DFT results

According to BEEF-vdW on rescaled rev-vdW-DF2 geometries, an adatom of sulfur on the (100)-oriented rhodium surface (1.7 S atoms/nm², most stable site) (remark: the same calculation in rev-vdW-DF2 missed its lab check on pure metals) has an energy change on adsorbing one sulfur atom from gaseous H2S, leaving H2 in the gas phase (negative if energy is released) of -2.57 eV. At the r2SCAN molecular dynamics level, one impact of a neutral 50 eV Ar atom on β-Si3N4(0001) with 6.0 NH2 and 6.0 NH per nm², after adding 2.7 HCl per nm² (incident along the normal, on a line that passes 1.67 Å from Cl 1.9 Å above the top and 1.51 Å from H 0.5 Å above the top, slab at 0 K, depths below the host's highest atom, negative above it) (remark: one trajectory, not a mean) shows a kinetic energy (KE) of the bombarding particle after 26.7 fs of 43.16 eV, a kinetic energy (KE) of the bombarding particle after 31.2 fs of 42.77 eV, a kinetic energy (KE) of the bombarding particle after 42.1 fs of 28.56 eV, a kinetic energy (KE) of the bombarding particle after 62.7 fs of 4.83 eV, a kinetic energy (KE) of the bombarding particle after 146.9 fs of 0.51 eV and a kinetic energy (KE) of the bombarding particle after 268.5 fs of 0.09 eV. At the rev-vdW-DF2 level, an ordered monolayer of the phosphonic acid C11H23O3P (R-PO(OH)2 → RPO3H* + H*, R = undec-10-enyl, H* on a surface anion) on uncovered (10-10) surface of hexagonal wurtzite-type ZnO (2.98 molecules per nm², 1 per cell) (remark: this kind of calculation missed its lab check; such changes were mostly too negative) shows a work function change upon coating (vacuum level shift, no band bending) of -0.45 eV. According to rev-vdW-DF2, the band of the symmetric C-H stretch of CH3 bonded to Si (3 modes per cell) at the reacting site before the step O-SiMe3* + MoO2Cl2 → O-MoO2Cl* + SiMe3Cl (earlier: SiMe3(NMe2) binds at O-H and loses NMe2 as HNMe2) on alpha-cristobalite SiO2 (101) surface carrying 4.9 × 10¹⁴ single silanols/cm² (1.6 nm² cell) (remark: not checked against measurements) has a per-cell infrared absorption intensity for light polarized normal to the surface of 2.5 km/mol. At the hybrid DFT (HSE06) level, W on Si's site near the interface of SiO2 on Si(001) (model 3) (1.4 Å into the amorphous SiO2 from interface 2, at a site bonded to 4 O, Fermi level at the VBM of Si, against bcc W and Si) (remark: one site in one model; a lower electronic state wasn't relaxed; not converged with the cell's size; a hybrid's energy for a metal is a doubtful reference; not checked against measurements) shows a formation energy of the +2 charge state of 5.52 eV. At the DFT (r2SCAN) level, LiTaO3 (space group R3c) (LiNbO3-type structure, in biaxial tension in (0001), equal strains in the plane, free along its normal) (remark: the structure may change to another form before the highest stress; past the first instability in r2SCAN) shows an in-plane Cauchy stress (σ1 + σ2)/2 under 12.8% biaxial strain of 15.0 GPa, an in-plane Cauchy stress (σ1 + σ2)/2 under 13% biaxial strain of 15.5 GPa, an in-plane Cauchy stress (σ1 + σ2)/2 under 13.2% biaxial strain of 16.2 GPa, an in-plane Cauchy stress (σ1 + σ2)/2 under 13.5% biaxial strain of 16.6 GPa, an in-plane Cauchy stress (σ1 + σ2)/2 under 13.8% biaxial strain of 17.2 GPa and an in-plane Cauchy stress (σ1 + σ2)/2 under 14% biaxial strain of 17.7 GPa. According to hybrid DFT (HSE06), polar orthorhombic (Pca21) HfO2 with Ca on 6.25% of the cation sites and W on 6.25% of the cation sites (stress-free, one quasi-random Hf28Ca2W2O64 cell) (remark: not checked against measurements) has an isotropic aggregate bulk modulus, (KV + KR)/2 of 191 GPa and a G_VRH of 106 GPa. According to RPBE on rescaled r2SCAN geometries, one I atom captured by the Ir monovacancy in orthorhombic iridium monosilicide (space group Pnma, No. 62) (I next to 6 Si and 4 Ir, including the vacancy's formation, I taken from I2 gas, removed Ir referred to the pure element) (remark: not checked against measurements) has a solution energy E_sol excluding zero-point energy of 5.43 eV and a dissolution energy with r2SCAN zero-point correction of 5.45 eV. According to DFT (r2SCAN), decohesion between adjacent (111) planes in cubic tantalum nitride (space group Fm-3m, No. 225) (cut between atomic planes 1.27 Å apart, with Ta outermost on one side and N on the other) (remark: in r2SCAN the structure is unstable, or nearly so, even before it's strained) has an energy per unit area to pull the two half-crystals rigidly apart by 1.4 Å of 4.371 J/m^2, an energy per unit area to pull the two half-crystals rigidly apart by 1.9 Å of 5.010 J/m^2, an energy per unit area to pull the two half-crystals rigidly apart by 2.6 Å of 5.372 J/m^2, an energy per unit area to pull the two half-crystals rigidly apart by 3.6 Å of 5.561 J/m^2 and an unrelaxed cleavage energy at full separation of 5.710 J/m^2. At the optB88-vdW//rev-vdW-DF2 level, the reaction cyclo[C(CH3)(NCH3)N(CH3)Si]* → SiC(CH3)(NCH3)2* on Ni/Si-terminated NiSi(010) (axes b < a < c) (remark: the same calculation in rev-vdW-DF2 missed its lab check; a bond is so stretched that an adsorbate may be little more than its pieces; the barrier may be far too high, as the path may not begin at the reactant's lowest pose) shows an ETS − EIS, with the adsorbed reactant as initial state of 0.52 eV. According to PBE0-D3(BJ)//ωB97X-D3(BJ), the gas-phase oxidative addition RhCp(CO) + HBr → RhHCpBr(CO) (remark: the same calculation in ωB97M-V missed its lab check on transition metals' reaction enthalpies) has an enthalpy of reaction at 298 K of -186.5 kJ/mol. According to rev-vdW-DF2, Ni(Me-amd)2 adsorbed on Al/Ni-terminated NiAl(110) precovered with 1.8 CH3CH(CH2)CH3 per nm² (1.64 nm² cell, Me-amd: N,N'-dimethylacetamidinate) (remark: this method missed its lab check on clean surfaces) has a binding energy to the surface (negative if bound) of -3.35 eV and a shift in adsorption energy vs. the clean surface (positive if weaker) of -0.02 eV. According to r2SCAN with semicore states, a Ga atom (bonded to 4 O at 1.86 to 1.99 Å) in a-InGaZnO (In:Ga:Zn = 3:1:1) (defect-free, quenched sample 8) (remark: such values missed their lab check; a learned potential made the glass) has a ⁷¹Ga QCC (C_Q) of 15.0 MHz. According to r2SCAN with semicore states, a Ga atom (bonded to 4 O at 1.83 to 1.85 Å) in amorphous gallium zinc oxide with an atomic Ga:Zn ratio of 1:1 (defect-free, quenched sample 8) (remark: such values missed their lab check; a learned potential made the glass) has a ⁷¹Ga QCC (C_Q) of -9.4 MHz. At the hybrid DFT (HSE06) level, a titanium atom occupying a hafnium lattice site neighboring an aluminum atom occupying a hafnium lattice site in ordered Hf0.5Zr0.5O2 (space group Pc, No. 7) (polar orthorhombic phase, Hf and Zr in alternate (001) planes, charge -2, spin 1/2, about C1 symmetry, nucleus: O with 1 Hf at 2.00 Å, 1 Zr at 2.10 Å and 1 Ti at 2.13 Å, 2.13 Å from the atom with the most spin) shows an oxygen-17 hyperfine interaction tensor eigenvalue closest to zero of -2.82 MHz, a ¹⁷O HFC principal value Aii (second largest in magnitude) of 3.15 MHz, a ¹⁷O HFC principal value Aii (greatest in magnitude) of 3.47 MHz and a core spin-polarisation contribution to A_iso(¹⁷O) of 0.67 MHz. According to r2SCAN with half a core hole, an O atom (neighbours Zn at 1.96 Å (which has 4 O), Zn at 1.97 Å (4 O), Zn at 2.09 Å (5 O), In at 2.10 Å (5 O)) in amorphous indium zinc oxide with an atomic In:Zn ratio of 1:5 (defect-free, quenched sample 4, 1 eV broadening, energy scale calibrated to ZnO's measured peak) (remark: such values missed their lab check; a learned potential made the glass) has a photon energy at which the O K-edge absorption cross section first reaches 0.25 Mb of 531.57 eV, a spectral centroid Ec of the oxygen K-edge absorption in the range 528 to 548 eV of 539.07 eV, a photon energy of the 1st of 4 absorption maxima at the oxygen K edge of 534.2 eV, an O K-edge photoabsorption peak location (no. 2 of 4) of 537.6 eV, an energy of the 3rd of 4 absorption maxima at the oxygen K edge of 542.9 eV and an O K-edge XANES peak energy (peak 4 of 4) of 545.7 eV.